First-principles data

Crystal  Space group  Functional  Result
SrCu6Sn2  P4/mmm, No. 123  DFT-r2SCAN  imaginary dielectric function ε2 (interband only) at 3 eV 7.4; imaginary dielectric function ε2 (interband only) at 5 eV 6.0
MnNi9Zn2  P4/mmm  DFT-r2SCAN  imaginary dielectric function ε2 (interband only) at 3 eV 13; imaginary dielectric function ε2 (interband only) at 5 eV 7.6
MoSnSb  Fddd, No. 70  DFT-r2SCAN  imaginary dielectric function ε2 (interband only) at 3 eV 22; imaginary dielectric function ε2 (interband only) at 5 eV 15
Mg8Ag6Sn  R-3, No. 148  DFT-r2SCAN  imaginary dielectric function ε2 (interband only) at 0.5 eV 129; imaginary dielectric function ε2 (interband only) at 0.75 eV 55; imaginary dielectric function ε2 (interband only) at 1 eV 32; imaginary dielectric function ε2 (interband only) at 1.25 eV 27; imaginary dielectric function ε2 (interband only) at 1.5 eV 20; imaginary dielectric function ε2 (interband only) at 2 eV 15
Ag2AuSn2  P-1, No. 2  DFT-r2SCAN  imaginary dielectric function ε2 (interband only) at 0.5 eV 52; imaginary dielectric function ε2 (interband only) at 0.75 eV 55; imaginary dielectric function ε2 (interband only) at 1 eV 53; imaginary dielectric function ε2 (interband only) at 1.25 eV 32; imaginary dielectric function ε2 (interband only) at 1.5 eV 26; imaginary dielectric function ε2 (interband only) at 2 eV 17
La4CoSnBi  Cmcm, No. 63  DFT-r2SCAN  imaginary dielectric function ε2 (interband only) at 3 eV 12; imaginary dielectric function ε2 (interband only) at 5 eV 9.0
La2TiRh4Ge3  P-4m2, No. 115  DFT-r2SCAN  imaginary dielectric function ε2 (interband only) at 3 eV 17; imaginary dielectric function ε2 (interband only) at 5 eV 8.2
Y3Si2  Immm  DFT-r2SCAN  imaginary dielectric function ε2 (interband only) at 0.5 eV 71; imaginary dielectric function ε2 (interband only) at 0.75 eV 35; imaginary dielectric function ε2 (interband only) at 1 eV 20; imaginary dielectric function ε2 (interband only) at 1.25 eV 12; imaginary dielectric function ε2 (interband only) at 1.5 eV 12; imaginary dielectric function ε2 (interband only) at 2 eV 16
La2AgAl3  Cm, No. 8  DFT-r2SCAN  imaginary dielectric function ε2 (interband only) at 0.5 eV 54; imaginary dielectric function ε2 (interband only) at 0.75 eV 51; imaginary dielectric function ε2 (interband only) at 1 eV 37; imaginary dielectric function ε2 (interband only) at 1.25 eV 34; imaginary dielectric function ε2 (interband only) at 1.5 eV 28; imaginary dielectric function ε2 (interband only) at 2 eV 23
LiLaBi  P6_3/mmc, No. 194  r²SCAN+rVV10  imaginary dielectric function ε2 (interband only) at 0.5 eV 21; imaginary dielectric function ε2 (interband only) at 0.75 eV 21; imaginary dielectric function ε2 (interband only) at 1 eV 20; imaginary dielectric function ε2 (interband only) at 1.25 eV 15; imaginary dielectric function ε2 (interband only) at 1.5 eV 7.0; imaginary dielectric function ε2 (interband only) at 2 eV 8.1
Pd2TiSb  P4/mmm, No. 123  DFT-r2SCAN  imaginary dielectric function ε2 (interband only) at 3 eV 20; imaginary dielectric function ε2 (interband only) at 5 eV 7.0
Nb8Ir  I4/mmm, No. 139  DFT-r2SCAN  imaginary dielectric function ε2 (interband only) at 0.5 eV 125; imaginary dielectric function ε2 (interband only) at 0.75 eV 77; imaginary dielectric function ε2 (interband only) at 1 eV 50; imaginary dielectric function ε2 (interband only) at 1.25 eV 41; imaginary dielectric function ε2 (interband only) at 1.5 eV 36; imaginary dielectric function ε2 (interband only) at 2 eV 28